DFT results

Cl$_6$HfLi$_2$, S on the Cl site (SCl) in a sheet, site fraction 1/24 | r2SCAN meta-GGA | EA: 6.43 eV